With ωB97M-V/SMD//B3LYP-D4 with no outer waters, we obtain for [CuF(H$_{2}$O)$_{2}$] in water (T-shaped, singlet) a WBI(Cu–F) of 0.23, a smallest Wiberg bond order among the Cu–OH2 bonds of 0.05 and a highest WBI among the Cu–H2O bonds of 0.18.